[LAK] trigonal C3 Hf2 Nb1 [P-3m1], point defect Nb_Hf^{×}, 24-site supercell: density of electronic states g(E) within roughly 0.4 eV on either side of the Fermi level = 0.236 states/eV per atom
[optB88-vdW] tetragonal Mn1 Sn2 [I4/mcm]: density of electronic states g(E) within roughly 0.4 eV on either side of the Fermi level = 0.658 states/eV per atom, spin polarisation of the electronic states near the Fermi level = -25.92 %, largest local magnetic moment (spin contribution) = 2.335 Bohr magnetons [measured: ordered moment = 2.3 μB (tetragonal, for Mn, neutron diffraction)]